r2SCAN meta-GGA run on LaBiHI2 [P-3m1, no. 164] finished: magnetic moment = 0.0 Bohr magnetons per atom
r2SCAN+rVV10 run on PbY2Br4Cl4 [C2/m, no. 12] (remark: without LO-TO splitting) finished: highest phonon wavenumber at q = 0 (without LO–TO splitting) = 274 1/cm
r2SCAN+rVV10 run on ordered Na2W0.5Mo1.5O7 [P2_1, no. 4] finished: cell volume per atom = 12 A^3/atom
linear response in PBEsol run on antiperovskite Sc3InN finished: electron-phonon interaction constant λ = 0.16
PET-OMAD, anharmonic (SCPH) (on a structure that the potential relaxed and DFT didn't) run on Ba2NF [R-3m, no. 166], temperature: 300 finished: lowest static mode wavenumber in the superlattice at 300 K from SCPH using a machine-learned force field = 22 1/cm, static frequency of the softest cell-doubling mode at 300 K (SCPH, machine-learned potential) = 22 1/cm, degree of anharmonicity σ at 300 K from SCPH with a machine-learning potential = 0.41, MLIP-based SCPH lattice vibrational free energy at 300 K = -41.9 meV per atom, minimum T with no imaginary phonon modes (SCPH + MLIP) = 0.0 K
G₀W₀@r2SCAN run on Ra2IBrF2 [P4mm, no. 99], start: r²SCAN finished: minimum direct G0W0 band gap (r2SCAN starting point) = 6.85 eV, lowest direct bandgap relative to the fundamental bandgap (one-shot GW from r2SCAN) = 0.00 eV
r2SCAN meta-GGA run on BaAl2O4 [R3, no. 146] finished: magnetic moment = 0.0 Bohr magnetons per atom
r2SCAN meta-GGA run on Rb2SnO2 [P2_1/m, no. 11] finished: density ρ = 4.15 g/cc
Boltzmann equation in PET-MAD, on a structure that the potential relaxed and DFT didn't run on BiAlO4 [I4_1md, no. 109], temperature: 300 finished: average lattice thermal conductivity at 300 K from the Boltzmann transport equation with a machine-learned potential = 10.77 W/m-K, largest principal value of the lattice thermal conductivity tensor at 300 K (machine learning interatomic potential, phonon BTE) = 14.58 W/m-K, lowest directional lattice thermal conductivity at 300 K from the Boltzmann transport equation with a machine-learning interatomic potential = 8.86 W/m-K, lattice thermal conductivity anisotropy ratio κ_max/κ_min at 300 K (BTE, machine-learned potential) = 1.65, Tr(κL)/3 of the isotope-pure crystal at 300 K from the phonon Boltzmann equation with an ML interatomic potential = 10.77 W/m-K, mean frequency-normalised phonon linewidth at 300 K from MLIP-based Boltzmann transport = 1.7 %
r2SCAN meta-GGA run on CaBiO2Cl [P2_1/m, no. 11] finished: density ρ = 5.30 g/cc, energy relative to competing phases = 18 meV per atom, cohesion energy = 4.49 eV atom⁻¹
r2SCAN+rVV10, from the Fermi surface run on ThSb [Fm-3m] finished: directionally averaged Drude plasma energy = 4.93 eV
r2SCAN+rVV10 run on TlH2SCl [Pmma] finished: formation energy per atom = -0.5 eV atom⁻¹